{"formula": "hydroxylated (-111) face of monoclinic-phase HfO2 bearing 2.3 terminal and 2.3 bridging OH groups per square nanometer", "case": "surface O atom (bonded to 2 Hf, and to Zn of the adsorbate; 0.7 Å below the adsorbate-free surface's top heavy atom) beside the adsorbed product of the step O-H* + ZnEt2 → O-ZnEt* + C2H6, θ = 0.76 nm⁻²", "xc": "r2SCAN+rVV10", "remark": "the product may have lower forms", "minimum bond distance r_min(O–Hf) [Å]": 2.06, "d_max(O–Hf) [Å]": 2.10, "oxygen–zinc bond distance to the adsorbate [Å]": 1.88}